First-principles data

RPBE run on O interstitial at the Σ27 boundary joining (1 -4 1) and (-11 -4 5) planes of two bcc Mo grains, asymmetric, misorientation 35.4°, site ranked 1 of 87 from the most stable by a learned potential, 0.79 solute atoms per nm² (remark: not checked against measurements; the solute changed the boundary's structure) finished: segregation energy, E_seg = E(segregated) − E(most stable site in bulk Mo) = -2.56 eV